Simulation summary

Rh (elemental rhodium) (space group Fm-3m), ruthenium as a solute on the (111) face, unreconstructed stepped (332) slab, type-B close-packed step edge with a triangular microfacet, terraces 12.3 Å across, 8.0 Å of step per Ru impurity, with Ru on an outermost-layer Rh site at the centre of the terrace taken as zero; RPBE on rescaled PBEsol geometries (remark: not checked against measurements; relaxed with another moment than this method's); site energy of the solute embedded in the step edge in place of one rhodium atom 0.12 eV; site energy for substitution of a top-layer Rh atom at the foot of the step -0.24 eV; relative energy of the step-bound adatom configuration (additional Rh atom taken at the bulk energy per atom) 0.80 eV; site energy of the solute adsorbed on the terrace, with a bulk reservoir for the extra rhodium atom 1.61 eV
BAs (boron monoarsenide) (space group F-43m), N solute atom at an As lattice site, coherent TB on (111),, rotation twin, q = 0, ΔE = E(defect at twin) − E(defect in bulk); r2SCAN (VASP) (remark: not checked against measurements); relative energy of the site with local hexagonal stacking 1.1 Å from the fault midplane on the cation-face side 0.099 eV; relative energy of the site in a cubic-stacked layer 1.7 Å from the fault centre towards the anion-terminated face 0.011 eV; site energy ΔE in a cubic stacking environment, 3.8 Å from the centre of the planar defect towards the cation-terminated face 0.025 eV; relative energy of the site in a cubic-stacked layer 4.5 Å from the fault centre towards the anion-terminated face 0.003 eV; site energy ΔE in a cubic stacking environment, 6.6 Å from the centre of the planar defect towards the cation-terminated face 0.004 eV
AlN (aluminium nitride) (space group F-43m), magnesium replacing aluminum at the intrinsic stacking fault on the (111) plane, net charge -1, measured from its energy in the bulk on whichever side of the polar fault is lower in energy; HSE06 on r2SCAN geometries (VASP) (remark: not checked against measurements; uncertain by about 0.02 eV from the potential step across the fault); relative energy of the site with local hexagonal stacking 0.3 Å from the fault midplane on the cation-face side 0.257 eV; E_site (hexagonal stacking, 2.2 Å from the fault midplane toward the anion face) 0.055 eV; relative energy of the site in a cubic-stacked layer 4.7 Å from the fault centre towards the anion-terminated face -0.022 eV
Ge (space group Fd-3m), O on Ge's site at the intrinsic stacking fault on (111), charge 0, relative to its site in the bulk; r2SCAN (VASP) (remark: not checked against measurements); segregation energy in a hexagonally stacked layer 0.4 Å from the fault centre -0.135 eV; segregation energy in a hexagonally stacked layer 2.9 Å from the fault centre -0.023 eV; relative energy of the site with local cubic stacking at a distance of 3.7 Å from the middle of the fault -0.085 eV; relative energy of the site with local cubic stacking at a distance of 10.3 Å from the middle of the fault -0.001 eV
C (carbon) (space group Fd-3m), aluminum replacing carbon at the intrinsic stacking fault on the (111) plane, charge 0, carrier retained (heavily doped case), bulk site taken as zero; HSE06 on r2SCAN geometries (VASP) (remark: not checked against measurements; the cell has little or no gap); segregation energy in a hexagonally stacked layer 0.3 Å from the fault centre -0.680 eV; segregation energy in a hexagonally stacked layer 1.8 Å from the fault centre -0.249 eV
Cu (copper) (space group Fm-3m), palladium as a solute on the (100) face, surface: vicinal (9 -1 1) (no reconstruction), step-edge direction: [011], terrace width: 11.4 Å, coverage: 1 Pd per 7.6 Å of step, reference: Pd substituted for top-layer Cu at mid-terrace; RPBE on rescaled PBEsol geometries (remark: not checked against measurements); site energy of the solute embedded in the step edge in place of one copper atom -0.02 eV; site energy for substitution of a top-layer Cu atom at the foot of the step -0.06 eV; relative energy of the step-bound adatom configuration (additional Cu atom taken at the bulk energy per atom) 0.29 eV; site energy of the solute adsorbed on the terrace, with a bulk reservoir for the extra copper atom 0.65 eV
Au (space group Fm-3m), Hf on Au's site at the coherent twin boundary on (111), relative to its site in the bulk; r2SCAN (VASP) (remark: not checked against measurements); segregation energy in a hexagonally stacked layer 0.0 Å from the fault centre 0.040 eV; relative energy of the site with local cubic stacking at a distance of 2.4 Å from the middle of the fault -0.008 eV; relative energy of the site with local cubic stacking at a distance of 4.8 Å from the middle of the fault -0.003 eV